At the mTASK level, In2Te5(I) [Cc] shows an electron effective mass m* of 0.41 m_0.
At the r²SCAN level, Ga₃AlSb₂As₂ [Pm] shows an electron effective mass m* of 0.07 m_0.
At the GGA-PBEsol level, Al₂B₄N₃P₃ [C222] (remark: doubtful: the gap is so narrow that the bands may be inverted) shows an electron effective mass m* of 0.21 m_0.
At the r2SCAN+D3(BJ) level, Sr₂PdPtO₆ [P312] (remark: doubtful) shows an electron effective mass m* of 1.68 m_0.
According to HSE, ordered In₀.₈Al₀.₂As [I4̄] has an electron effective mass m* of 0.05 m_0.
At the rVV10 level, CaMnCl₆ [C2] shows an electron effective mass m* of 1.57 m_0.
According to GGA-PBEsol, Rb2PdSSe [Imm2] has an electron effective mass m* of 0.66 m_0.
According to r²SCAN, SrCdH2O2F2 [Pm] has an electron effective mass m* of 0.48 m_0.
At the r2SCAN+D3(BJ) level, MgCdZn₅Se₇ [R3m] shows an electron effective mass m* of 0.14 m_0.
At the PBEsol+D3(BJ) level, Al₂S₂Se [Imm2] shows an electron effective mass m* of 0.40 m_0.
According to EV93, Li₂InAlS₄ [I4̄] has an electron effective mass m* of 0.51 m_0.
According to r2SCAN+rVV10, Y2ScAlO6 [R-3] has an electron effective mass m* of 0.97 m_0.